PBEsol run on KCoO₂ (space group No. 129) (remark: not the ground state; doubtful: the gap is so narrow that the bands may be crossed or inverted) finished: theoretical band-gap energy = 0.02 eV
HSE06+BSE run on RbCa₂Cl₅ (space group No. 71), under 3 GPa pressure finished: lowest direct exciton binding energy = 0.907 eV, energy of the first bright exciton = 5.591 eV, n at 589 nm including e–h interaction = 1.854
PBEsol run on MgGa₂Te₄ (space group No. 111) (remark: without LO-TO splitting) finished: highest phonon wavenumber at q = 0 (without LO–TO splitting) = 273 cm⁻¹
vdW-DF-cx run on ZrMo (space group No. 129) finished: D(E) averaged from about 0.2 eV below to about 0.2 eV above EF = 0.996 states/eV per atom
LDA run on CdZn₄S₃Se₂ (space group No. 160) finished: conduction-band effective mass = 0.12 m_0
LDA run on RbPbIrH6 (space group P3m1), on the lattice of KPbIrH6 finished: average electronic part of the relative permittivity = 5.746, static refractive index n(0) averaged over directions = 2.397, double refraction (ne − no) = -0.539
PBEsol run on LiBa₂AgBi₂ (space group No. 187) (remark: without LO-TO splitting) finished: highest phonon wavenumber at q = 0 (without LO–TO splitting) = 326 cm⁻¹
DD-RSH-CAM run on KTl2TaO4 (space group Cm), -1.5% biaxial strain in the (001) plane, other dimensions held finished: theoretical band-gap energy = 4.60 eV
LDA run on NbIr₂ (space group No. 139) finished: D(E) averaged from about 0.2 eV below to about 0.2 eV above EF = 1.298 states/eV per atom, mean Fermi velocity ⟨vF⟩ = 3.107 10⁵ m/s
r2SCAN run on Mo₃AsP₂ (space group No. 190) finished: D(E) averaged from about 0.4 eV below to about 0.4 eV above EF = 0.406 states/eV per atom, largest normal-mode wavenumber at the simulation cell's Brillouin-zone center = 415.6 cm⁻¹, enthalpy of mixing ΔH_mix from the P-6m2 end members MoP and MoAs = 19.72 meV/atom
PBEsol run on IrCo₄ (space group No. 166) finished: wavenumber of the lowest-lying optical phonon at the Brillouin zone centre (negative if imaginary) = 80.57 cm⁻¹
LDA run on KRbAg₂O₄ (space group No. 38) finished: Debye temperature from elastic constants = 233.3 K
PET-OMat-S (machine-learned potential) run on Ga₃B₄P₇ (space group No. 160) finished: wavenumber of the lowest-lying optical phonon at the Brillouin zone centre (negative if imaginary) = 58.73 cm⁻¹, lattice thermal conductivity (κxx + κyy + κzz)/3 at 300 K = 35.23 W/m·K, κL perpendicular to c at 300 K = 42.18 W/m·K, lattice contribution to the c-axis thermal conductivity at 300 K = 21.31 W/m·K, isotopically pure lattice thermal conductivity κ_pure at 300 K, averaged over x, y and z = 37.24 W/m·K
r2SCAN run on Zn₂N (space group No. 58) finished: average volume per atom = 12.1 Å^3/atom
MN12-SX run on Mg₂SSe (space group No. 166), -2% (0001) biaxial strain finished: theoretical Eg (direct) = 4.193 eV
HISS run on monoclinic wolframite ScNbO₄, [001] axis strained uniaxially by +1% finished: average volume per atom = 11.5 Å^3/atom
HSE06 run on YPd (space group Cmcm) finished: wavenumber of the lowest-lying optical phonon at the Brillouin zone centre (negative if imaginary) = 91.89 cm⁻¹
MACE-MPA-0 (machine-learned potential) run on A15 Ta₃Au finished: wavenumber of the lowest-lying optical phonon at the Brillouin zone centre (negative if imaginary) = 52.91 cm⁻¹
r2SCAN run on Mg₃Au₄Zn (space group No. 123) finished: theoretical band-gap energy = 0.00 eV
r2SCAN run on Mg₃Zn₃S₂Te₄ (space group No. 156) finished: direction-averaged hole mass mh (harmonic mean) = 0.365 m_0
r2SCAN run on RbLi₂As (space group No. 166) finished: conduction-band effective mass = 0.23 m_0
MACE-MPA-0 (machine-learned potential) run on Zr₄CuAg (space group No. 123) finished: E_form = -0.13 eV per atom
WC run on KSr₂AsO (space group No. 123) finished: wavenumber of the lowest-lying optical phonon at the Brillouin zone centre (negative if imaginary) = 31.25 cm⁻¹
SevenNet-0 (machine-learned potential) run on Lu₃NbN₄ (space group No. 65) finished: bulk modulus = 194 GPa
PBEsol+DMFT run on TaTiFe4 (space group F-43m) finished: maximum long-time d-shell magnetic moment in the paramagnetic phase = 0.784 Bohr magnetons, highest instantaneous on-site magnetic moment of the d electrons = 1.971 Bohr magnetons, quasiparticle mass enhancement 1/Z = 1.963
r2SCAN run on CaLaPdCu (space group No. 38) finished: intrinsic resistivity at 300 K = 34.7 micro-ohm cm
HSE03 run on SrLa2Au (space group P4mm) (remark: doubtful) finished: mean Fermi velocity ⟨vF⟩ = 2.407 10⁵ m/s
r2SCAN run on AgAlSe₂ (space group No. 166) (remark: without LO-TO splitting) finished: highest phonon wavenumber at q = 0 (without LO–TO splitting) = 373 cm⁻¹
r2SCAN run on Ga9NAs8 (space group P31m) finished: a = 6.780 Å, length of lattice vector c = 9.589 Å, density = 5.397 g/cc, ⟨dNN⟩ = 2.305 Å, shortest N–neighbor distance in the first coordination shell = 2.052 Å, longest N–X distance (X = first-shell neighbor) = 2.055 Å
PET-OMAD-S (machine-learned potential) run on AuInPd₂ (space group No. 25) finished: bulk modulus = 149 GPa
SCAN+rVV10 run on LiMgZrAu (space group F-43m) finished: E_form = -0.61 eV per atom
AM05+U run on EuMn₂Sb₂ (space group No. 156) finished: D(E) averaged from about 0.2 eV below to about 0.2 eV above EF = 0.349 states/eV per atom, spin polarization near the Fermi level = 14.38 %, maximum local spin moment = 6.765 Bohr magnetons